Simulation summary

Calculations on a neutral silicon vacancy defect (VSi) (next to 3 Mo, 5 Si and 2 W) in Mo1 Si6 W2 in Fmmm, orthorhombic (27-atom simulation cell, with respect to the elemental phases) with MACE-MPA-0 (machine-learned potential) yield an E_form of 2.0 eV.
With DFT-LDA, we obtain for a neutral C-on-Si antisite (next to 2 Ge and 2 Si) in Si2CGe in Pmm2 (32-atom cell, from the pure elements) (remark: doubtful: it includes the strain energy of another functional's geometry) an E_form of 0.8 eV.
Calculations on a neutral silicon-on-cobalt antisite (SiCo) in Co1 Ni1 Si4 in R-3m, rhombohedral (24-atom simulation cell, with respect to the elemental phases) with r²SCAN yield an E_form of 3.9 eV.
Calculations on neutral interstitial cadmium (Cd_i) in Cd3 S4 Zn1 in P-43m, cubic (32-atom simulation cell, with respect to the elemental phases) with r²SCAN yield an E_form of 2.8 eV.
With r²SCAN, we obtain for a neutral germanium-on-cadmium antisite (GeCd) in stannite copper cadmium germanium selenide in I-42m, tetragonal (32-atom simulation cell, with respect to the elemental phases) an E_form of 1.9 eV.
Calculations on neutral interstitial tellurium (Te_i) in Cd1 Hg3 Te4 in Pmm2, orthorhombic (32-atom simulation cell, with respect to the elemental phases) with DFT-LDA (remark: doubtful: it includes the strain energy of another functional's geometry) yield an E_form of 1.4 eV.
Calculations on a neutral lanthanum-on-niobium antisite (LaNb) (site 2 of 2) in La1 Nb2 O8 Y1 in C2, monoclinic (24-atom simulation cell, with respect to the elemental phases) with GGA-PBEsol (remark: doubtful: it includes the strain energy of another functional's geometry) yield an E_form of 3.7 eV.
With revPBE, we obtain for a neutral arsenic vacancy defect (VAs) (site 2 of 2) in CoAs2 (cobalt diarsenide) in P-1, triclinic (cobalt-rich, 36 atoms/cell) (remark: doubtful: it includes the strain energy of another functional's geometry) an E_form of 2.3 eV.
With GGA-PBEsol, we obtain for a neutral carbon vacancy defect (VC) (next to 1 Si) in C2 Si1 Zr1 in R3m, rhombohedral (biaxially strained by +3.6% in the (0001) plane (ordered-cell indices), supercell of 28 atoms, chemical potentials of the pure elements) an E_form of 1.1 eV.
Calculations on a neutral magnesium-on-zinc antisite (MgZn) in Mg1 O2 Zn1 in R-3m, rhombohedral (28-atom simulation cell, with respect to the elemental phases) with MACE-MPA-0 (machine-learned potential) yield an E_form of -2.8 eV.
Calculations on a neutral sulfur vacancy defect (VS) (site 1 of 3) in S3 Se1 Zr2 in P3m1, trigonal (24-atom simulation cell, with respect to the elemental phases) with DFT-LDA (remark: doubtful: it includes the strain energy of another functional's geometry) yield an E_form of 2.3 eV.
Calculations on a neutral Ti vacancy in BaPbTi2O6 in P4mm (30-atom cell, from the pure elements) with rVV10 (remark: doubtful: it includes the strain energy of another functional's geometry) yield an E_form of 13.0 eV.
Calculations on neutral interstitial indium (In_i) in Al1 In1 Sb2 in P3m1, trigonal (36-atom simulation cell, with respect to the elemental phases) with PET-MAD-S 1.6 (machine-learned potential) yield an E_form of 1.0 eV.
Calculations on a neutral Se-on-S antisite in NbWSSe3 in P3m1 (24-atom cell, from the pure elements) with GGA-PBE (remark: doubtful: it includes the strain energy of another functional's geometry) yield an E_form of 0.5 eV.
With DFT-LDA, we obtain for a neutral oxygen vacancy defect (VO) (next to 1 Hf and 2 Sn) in Hf1 O4 Sn1 in Cmmm, orthorhombic (biaxial ε_∥ = +1.6% on (100) ≡ {110}_tet, 24 atoms/cell, μ_i from the pure elements) (remark: doubtful: it includes the strain energy of another functional's geometry) an E_form of 4.8 eV.
Calculations on a neutral Te vacancy in a sheet of MoSeTe (36-atom cell, from the pure elements) with GGA-PBEsol yield an E_form of 2.0 eV.
With GGA-PBE, we obtain for a neutral oxygen vacancy defect (VO) (next to 1 Ge, 1 Si and 1 Sn) in Ge1 O8 Si1 Sn2 in Immm, orthorhombic (24-atom simulation cell, with respect to the elemental phases) (remark: doubtful) an E_form of 3.5 eV.
Calculations on a neutral N interstitial in NiAl7 in C2/m (32-atom cell, from the pure elements) with GGA-PBEsol yield an E_form of -0.4 eV.
With GGA-PBE, we obtain for a neutral oxygen vacancy defect (VO) (site 4 of 4) in Hf1 O8 Sn3 in P2/m, monoclinic (24-atom simulation cell, with respect to the elemental phases) an E_form of 4.2 eV.
Calculations on a neutral tellurium-on-selenium antisite (TeSe) (next to 3 Ti) in Hf1 Se2 Te2 Ti1 in P3m1, trigonal (24-atom simulation cell, with respect to the elemental phases) with rev-vdW-DF2 (remark: doubtful: it includes the strain energy of another functional's geometry) yield an E_form of 0.6 eV.
Calculations on a neutral gallium vacancy defect (VGa) in SrGa2 (strontium digallide) in P6/mmm, hexagonal (gallium-rich, 24 atoms/cell) with MACE-MPA-0 (machine-learned potential) yield an E_form of 1.6 eV.
Calculations on a neutral Fe vacancy (next to 4 Fe and 4 Sn) in Fe3Sn in Fm-3m (32-atom cell, Sn-rich) with GGA-PBEsol yield an E_form of 0.2 eV.
Calculations on neutral oxygen at an interstitial site (O_i) in Al1 N4 Sc2 Y1 in R3m, rhombohedral (32-atom simulation cell, with respect to the elemental phases) with GGA-PBEsol yield an E_form of 0.1 eV.
With rev-vdW-DF2, we obtain for neutral interstitial molybdenum (Mo_i) in Mo1 S4 W1 in P-6m2, hexagonal (biaxially strained by -1% in the (0001) plane, supercell of 24 atoms, pure-element chemical potentials) an E_form of 2.7 eV.
With r2SCAN+rVV10, we obtain for a neutral yttrium-on-lutetium antisite (YLu) in B4 C4 Lu1 Y1 in P4/m, tetragonal (40-atom simulation cell, with respect to the elemental phases) (remark: doubtful: it includes the strain energy of another functional's geometry) an E_form of -0.3 eV.
Calculations on a neutral germanium-on-silicon antisite (GeSi) (site 3 of 4) in Ge3 Si2 Sn1 in Cm, monoclinic (36-atom simulation cell, with respect to the elemental phases) with r²SCAN (remark: doubtful: it includes the strain energy of another functional's geometry) yield an E_form of 0.0 eV.
Calculations on neutral hydrogen at an interstitial site (H_i) in Ga1 In1 N2 in P3m1, trigonal (36-atom simulation cell, with respect to the elemental phases) with WC (remark: doubtful: it includes the strain energy of another functional's geometry) yield an E_form of 0.9 eV.
Calculations on a neutral titanium vacancy defect (VTi) in N4 Ti3 Zr1 in Pm-3m, cubic (32-atom simulation cell, with respect to the elemental phases) with WC (remark: doubtful: it includes the strain energy of another functional's geometry) yield an E_form of 3.7 eV.
With MACE-MPA-0+D3(BJ) (machine-learned potential), we obtain for a neutral In-on-Al antisite in ZnAlInSe4 in I-4 (35-atom cell, from the pure elements) an E_form of 0.9 eV.
Calculations on a neutral magnesium-on-zinc antisite (MgZn) (next to 1 S and 3 Se) in Mg2 S3 Se1 Zn2 in P3m1, trigonal (32-atom simulation cell, with respect to the elemental phases) with GGA-PBE (remark: doubtful: it includes the strain energy of another functional's geometry) yield an E_form of -1.1 eV.
Calculations on a neutral Mn-on-Au antisite in AuMn in Pm-3m (32-atom cell, Mn-rich) with GGA-PBEsol yield an E_form of 1.3 eV.
With DFT-LDA, we obtain for a neutral Sb vacancy (next to 1 Se and 5 Te) in a sheet of BiSbSeTe2 (20-atom cell, from the pure elements) (remark: doubtful: it includes the strain energy of another functional's geometry) an E_form of 1.9 eV.